crystal & space group & case & functional & net magnetization [μB/atom] \\
\hline
GdCrO4 & I41/amd & (110) surface, 7.6 Å film & DFT-r2SCAN & 1.33 \\
MoCo$_3$Ni$_4$(1 0 0) & I4/mmm & 6.9 Å slab & HISS & 1.29 \\
CrIr4 & - & (110) film, about 8 Å thick ({210} on the underlying cubic axes), with Co for the outermost Ir & SCAN+rVV10 & 0.84 \\
Gadox (Gd$_2$O$_2$S) & - & (11-20)-oriented surface, 3.8 Å slab & DFT-PBEsol & 2.80 \\